cyclo-[C(C(C)(CH3))CCC(CH2)CHCH] on Ru(0001); rev-vdW-DF2; net adsorbate charge (Bader partitioning of the electron density) -1.13 e; ΔΦ upon adsorption (1 adsorbate per 1.59 nm²) -0.60 eV; largest harmonic frequency of the adsorbed species 3083 cm⁻¹
Hf(MeCp)2Me(OMe) adsorbed on Mo(110), with half a layer of O in threefold hollows (2×1), 0.55 intact molecules per nm²; r²SCAN+rVV10 (remark: at best metastable, as a reacted form is lower in r2SCAN+rVV10); Bader net charge on the adsorbed molecule or its fragments 0.29 e; ΔWF on adsorption -1.45 eV
CF3COOH on an a-SiO2 slab with surface densities of 2.1 trimethylsiloxy and 2.1 OH per nm², 0.69 intact molecules per nm²; r²SCAN+rVV10 (remark: one small patch, and a learned potential made the glass; the surface is metastable, as it has a lower form; at best metastable, as a reacted form is lower in r2SCAN+rVV10); Bader net charge on the adsorbed molecule or its fragments -0.03 e; ΔE_vac on adsorption 0.12 eV